| compound | system | functional | remark | W 4f core-level shift vs. the average line in pristine monolayer WSe2 [eV] |
|---|---|---|---|---|
| a-HfO2/ML-WSe2 | W atom (bonded to 5 Se at 2.49 to 2.54 Å and 1 W at 3.09 Å; 2.5 Å from the defect's centre; 3.1 Å into the monolayer WSe2 from the other interface) at a Se vacancy (charge -1; spin moment 1 μB; 1.6 Å into the monolayer WSe2 from the interface) in a stack | r²SCAN ΔSCF on HSE06+D3(BJ) geometries | atoms' shifts narrowly missed their lab check; one small model of the interface; the mean of any spin-split line | -0.62 |